Calculated properties

When the gas-phase ion-pair formation e⁻ + V(O)Et3 → VEt3⁺ (rearranged) + O⁻ + e⁻ is calculated with ωB97M-V//ωB97X-D3(BJ) (remark: not checked against measurements), the 0 K thermochemical limit for the reaction is 11.10 eV.
When the gas-phase dissociative ionization e⁻ + La(tBu)Cl2 → La(tBu)Cl + Cl⁺ + 2 e⁻ is calculated with CCSD(T)//ωB97X-D3(BJ) (remark: not checked against measurements), the 0 K thermochemical limit for the reaction is 18.22 eV.
We ran r²SCAN-D4//ωB97X-D3(BJ) on the gas-phase ion-pair formation e⁻ + S(OiPr)2 → S(OiPr)⁻ + OiPr⁺ (rearranged) + e⁻ (remark: not checked against measurements) and found that its 0 K thermochemical limit for the reaction is 6.72 eV.
When the gas-phase dissociative ionization e⁻ + WCl4(OiPr)2 → WCl4(OiPr)⁺ + OiPr + 2 e⁻ is calculated with r²SCAN-D4//ωB97X-D3(BJ) (remark: not checked against measurements), the 0 K thermochemical limit for the reaction is 10.72 eV.
When the gas-phase dissociative electron attachment e⁻ + Sb(SiMe3)Cl2 → SbCl2 + SiMe3⁻ is calculated with B2GP-PLYP-D3(BJ)//ωB97X-D3(BJ) (remark: not checked against measurements), the 0 K thermochemical limit for the reaction is 1.82 eV.
When the gas-phase dissociative ionization e⁻ + B(CH2SiMe3)Cl2 → BCl2⁺ + CH2SiMe3 + 2 e⁻ is calculated with CCSD(T)//ωB97X-D3(BJ) (remark: not checked against measurements), the 0 K thermochemical limit for the reaction is 11.98 eV.
When the gas-phase ion-pair formation e⁻ + Nb(OMe)3 → Nb(OMe)2⁺ + OCH3⁻ + e⁻ is calculated with CCSD(T)//ωB97X-D3(BJ) (remark: not checked against measurements), the 0 K thermochemical limit for the reaction is 9.53 eV.
When WOCl4⁻ formation by DEA to WOCl4·THF with loss of THF in the gas phase (thf: tetrahydrofuran) is calculated with PBE0-D3(BJ)//ωB97X-D3(BJ) (remark: not checked against measurements), the 0 K thermochemical limit for the reaction is -2.74 eV.
We ran B2GP-PLYP-D3(BJ)//ωB97X-D3(BJ) on the gas-phase ion-pair formation e⁻ + Ti(GeH3)(NMe2)3 → Ti(NMe2)3⁺ + GeH3⁻ + e⁻ (remark: not checked against measurements) and found that its 0 K thermochemical limit for the reaction is 6.61 eV.
We ran ωB97M-V//ωB97X-D3(BJ) on the gas-phase dissociative electron attachment e⁻ + MgCp(iPr) → MgCp + iPr⁻ (remark: not checked against measurements) and found that its 0 K thermochemical limit for the reaction is 2.59 eV.
We ran r²SCAN-D4//ωB97X-D3(BJ) on the gas-phase dissociative electron attachment e⁻ + Cu(acac)(C2Me2) → Cu(acac)⁻ + MeC≡CMe (C2Me2: 2-butyne, acac: acetylacetonato) (remark: not checked against measurements) and found that its 0 K thermochemical limit for the reaction is 1.52 eV.
We ran B2GP-PLYP-D3(BJ)//ωB97X-D3(BJ) on the gas-phase dissociative ionization e⁻ + SbH2(NHtBu) → SbH(NHtBu) + H⁺ + 2 e⁻ (remark: not checked against measurements) and found that its 0 K thermochemical limit for the reaction is 16.14 eV.
When the gas-phase dissociative ionization e⁻ + SeH(NEt2) → SeH + NEt2⁺ (rearranged) + 2 e⁻ is calculated with ωB97M-V//ωB97X-D3(BJ) (remark: not checked against measurements), the 0 K thermochemical limit for the reaction is 7.04 eV.
When the gas-phase dissociative electron attachment e⁻ + SeMe(NEt2) → Se(NEt2)⁻ + CH3 is calculated with r²SCAN-D4//ωB97X-D3(BJ) (remark: not checked against measurements), the 0 K thermochemical limit for the reaction is 0.55 eV.
We ran ωB97M-V//ωB97X-D3(BJ) on the gas-phase dissociative ionization e⁻ + MoO(NMe2) → MoO + NMe2⁺ (rearranged) + 2 e⁻ (remark: not checked against measurements) and found that its 0 K thermochemical limit for the reaction is 9.32 eV.
We ran PBE0-D3(BJ)//ωB97X-D3(BJ) on the gas-phase dissociative electron attachment e⁻ + Pt(NH2)(acac) → Pt(acac)⁻ + NH2 (acac: acetylacetonato) (remark: not checked against measurements) and found that its 0 K thermochemical limit for the reaction is 2.45 eV.